Computed values

Formula, Symmetry, Case, Theory, Result, lab value
Au1 Cs3 O2, No. 72, -, HSE06, computed least direct gap 2.72 eV, -
Bi1 Cl3, No. 62, -, PBE, computed least direct gap 3.54 eV, -
CsTaSe3, Cmc21, -, HSE06, computed least direct gap 0.45 eV, -
As1 Mg4 Sb2 Tl1, No. 123, -, HSE06, computed least direct gap 1.55 eV, -
O4 Ti1 V1, No. 19, -, r2SCAN+U, computed least direct gap 0.68 eV, -
Cu1 O5 Pb4, No. 89, -, r2SCAN, computed least direct gap 0.72 eV, -
F3 Fe1, No. 182, -, HSE06, computed least direct gap 5.39 eV; density 3.90 g/cm³, "F3 Fe1 (D0_12, R-3c): density = 3.52 g/cm³"
Mo1 Na2 O4, No. 122, -, HSE06, computed least direct gap 5.96 eV, "Mo1 Na2 O4 (Fd-3m): optical gap = 4.57 eV (absorption edge from [F(R)hv]^2 plot, UV-Vis diffuse reflectance)"
Cs5 Gd1 Te4, No. 82, -, PBE, computed least direct gap 1.47 eV, -
RbBiTe2, R-3m, -, HSE06, computed least direct gap 1.80 eV, -
Na1 S2 Tl1, No. 166, -, HSE06, computed least direct gap 1.72 eV, -
Cu3 Na1 Te2, No. 166, -, HSE06, computed least direct gap 1.03 eV; density 6.15 g/cm³; energy above competing phases 28 meV/atom, -
NiFeO(PO4), C2/c, -, r2SCAN+U, computed least direct gap 2.11 eV, -
Lu1 O6 Pb2 Sb1, No. 146, -, HSE06, computed least direct gap 4.10 eV, -
Na3 O4 Ta1, No. 13, -, r2SCAN, computed least direct gap 5.25 eV, -
As1 N1 O1 Th2, No. 65, -, r2SCAN, computed least direct gap 0.98 eV; computed band gap with spin-orbit coupling 0.82 eV, -
F3 Li1 O1 Ti1, No. 9, -, r2SCAN, computed least direct gap 4.05 eV, -
Rb2 S3, No. 36, -, HSE06, computed least direct gap 2.45 eV, -
Be1 Eu1 O4 Si1, No. 173, -, r2SCAN+rVV10, computed least direct gap 0.50 eV, -
H5P3O10, P1, no spin, r2SCAN+rVV10, computed least direct gap 6.55 eV, -
Ga1 Te6 Y3, No. 43, -, HSE06, computed least direct gap 1.08 eV, -
Al1 K2 Li1 P2, No. 115, -, HSEsol, computed least direct gap 1.81 eV; density 2.22 g/cm³; energy above competing phases 61 meV/atom, -
Mn1 Na1 O2, No. 141, -, r2SCAN+U, computed least direct gap 1.95 eV, -
F6 Hf1 Hg1, No. 148, -, r2SCAN0, computed least direct gap 7.68 eV; density 5.57 g/cm³; energy above competing phases 40 meV/atom, -
F4 Mn1 Na1, No. 14, -, r2SCAN+rVV10, computed least direct gap 1.63 eV, -
Ba1 K1 S4 V1, No. 11, -, PBE, computed least direct gap 1.56 eV, -
Br1 Eu2 H3, No. 164, -, r2SCAN, computed least direct gap 0.52 eV, -
O4 U1 Zr1, No. 2, -, r2SCAN, computed least direct gap 0.74 eV, -
Bi1 Ca1 Cl3 O1, No. 65, -, r2SCAN+rVV10, computed least direct gap 3.10 eV, -
Ge1 H3 Rb1, No. 11, -, HSE06, computed least direct gap 3.32 eV, -
Na3 S3 Sb1, No. 161, -, PBE, computed least direct gap 2.47 eV, -
Na1 O3 Ru1, No. 12, -, r2SCAN+rVV10, computed least direct gap 1.07 eV, -